Simulation summary

| Crystal | Symmetry | Case | Functional | Remark | Result |
|---|---|---|---|---|---|
| kagome Fe3Sn2 | - | isolated Mn impurity | DFT (r2SCAN) | it replaces Fe; with a chemical potential of 0.0 eV for the replaced atom | heat of solution with respect to the pure elemental solute -0.10 eV |
| Ti2WO6 | #162 | (0001)-oriented surface, outermost layer a half-occupied layer of W, subsurface 3 O | DFT (r2SCAN) | - | sphere-integrated magnetic moment of the topmost tungsten atoms 0.84 Bohr magnetons; sphere-integrated magnetic moment of the topmost titanium atoms 0.12 Bohr magnetons |
| Ca3PI3 | I4132 | (310) surface, ending in half a plane of I over Ca | r2SCAN+rVV10 | - | outward relaxation of surface I atoms relative to the slab center 0.09 angstrom |
| yttrium oxyfluoride (YOF) | #62 | Ni_Y | r2SCAN with HSE06 band edges | - | 0–0 transition energy for electron capture starting from charge state 0 4.16 eV; lattice reorganization energy λ (e⁻ capture, initial q = 0) 1.40 eV; average phonon energy ⟨ħω⟩ for electron trapping at a defect of charge 0 72 meV; lower-bound estimate of the Huang–Rhys parameter S for electron trapping in charge state 0 19.4; classical NMP barrier (e⁻ capture, initial charge state 0) 1.35 eV; photoluminescence peak energy for radiative recombination of a conduction-band electron with the defect in charge state 0 2.75 eV |
| wollastonite-2M (calcium metasilicate) | - | C_O, Wyck. 4e, frac. coords 0.27 0.12 0.39, defect's lowest-energy growth limit | r2SCAN with HSE06 band edges | - | formation energy (charge +4, Fermi level at VBM) -3.44 eV; formation energy (charge +3, Fermi level at VBM) -2.25 eV; formation energy (charge +1, Fermi level at VBM) 1.18 eV; formation energy (charge 0, Fermi level at VBM) 3.84 eV; formation energy (charge -1, Fermi level at VBM) 7.70 eV; formation energy (charge -2, Fermi level at VBM) 12.94 eV |
| IrSiS | #14 | V_Si | hybrid DFT (HSE06) | - | (3-/2-) defect level above the top of the valence band 1.74 eV; (3-/2-) defect level below the bottom of the conduction band 0.07 eV |
| Ca3SiO | #62 | F_O, under the most favorable growth conditions for the defect | r2SCAN with HSE06 band edges | further charges may be stable | formation energy (charge +1, Fermi level at VBM) 0.23 eV; formation energy (charge 0, Fermi level at VBM) 0.84 eV |
| Ba2AgGa | #160 | - | r2SCAN+rVV10 | - | formation energy per atom -0.32 eV per atom |